First-principles data

crystal	symmetry	system	functional	remark	isotropic ²⁷Al hyperfine coupling a [MHz]	axial ²⁷Al hyperfine coupling b (A∥ = a + 2b) [MHz]
alpha-Al$_{2}$O$_{3}$	R$\bar{3}$c	defect pair of a Cl-on-O substitution and a Si-on-Al substitution (Cl$_\text{O}$–Si$_\text{Al}$), charge -1, spin 1/2, about C1 symmetry, nucleus: Al with 5 O at 1.80 to 1.99 Å and 1 Cl at 2.13 Å, 4.49 Å from the atom with the most spin	HSE06	the isotropic part lacks core polarization	21.8	1.39